First-principles data

compound  symmetry  case  theory  remark  result
rhombohedral AuVO3  R-3  -  GGA-PBEsol  -  electron effective mass m* 1.96 m_0
B11 TiAg  P4/nmm  +2.4% shear deformation between [100] and [001]  DFT-LDA  -  average DOS within approximately ±0.2 eV of the Fermi level 0.516 states/eV per atom; mean carrier speed at the Fermi energy 3.585 10⁵ m/s
monoclinic W2Ru2CN  Pm  -  HISS  -  cell volume per atom 11.3 Å3/atom
trigonal W3MoS3Se5  P3m1  (0001) in-plane biaxial strain of -2%  GFN1-xTB (tight binding)  doubtful: it relaxed to a cell whose proportions differ from the given one's by over 8%  ΔE vs. the undeformed cell 9.518 meV per atom; half-trace of the in-plane stress tensor (compression negative) -4.328 GPa
monoclinic BaC2 (barium carbide)  C2/c  -  r²SCAN  -  average high-frequency dielectric constant 3.366; directionally averaged long-wavelength refractive index 1.835
monoclinic MgCdZn2TeSe3  Cm  +2.25% shear deformation between [010] and [001]  GGA-PBEsol  -  lowest zone-centre optic mode frequency (negative when imaginary) 52.26 cm-1
monoclinic MgGeP2O8  C2/m  -  GGA-PBEsol  without LO-TO splitting  maximum zone-center phonon frequency (no LO-TO splitting) 1221 cm-1
BeIn2SnAs2P2  C2  at 3 GPa  HSE  -  calculated bandgap 1.43 eV
CuCd2AlSe4  I-42m  -  GGA-PBEsol  -  electron effective mass m* 0.07 m_0
orthorhombic Rb2Li2MgZnSe4  C222  -  r²SCAN  -  formation energy from the elements -1.38 eV atom⁻¹
monoclinic CaZrHf2O7  C2  (001) in-plane biaxial strain of -1%  GGA-PBEsol  -  lowest zone-centre optic mode frequency (negative when imaginary) 33.09 cm-1
orthorhombic Zn3Cd2In2S8  F222  -  GGA-PBEsol  -  cell volume per atom 22.6 Å3/atom
tetragonal Ag5Cu  P4/mmm  -  PET-OMat-S (machine-learned potential)  without LO-TO splitting  maximum zone-center phonon frequency (no LO-TO splitting) 179 cm-1
monoclinic SrO2 (strontium peroxide)  C2/c  at p = 10 GPa  HSE  -  calculated bandgap 4.53 eV
rhombohedral BeZn3TeS3  R3m  -  GAM  without LO-TO splitting  maximum zone-center phonon frequency (no LO-TO splitting) 463 cm-1
tetragonal BaScGeF  P4/nmm  (110) in-plane biaxial strain of -1%  GGA-PBEsol  -  cell volume per atom 24.1 Å3/atom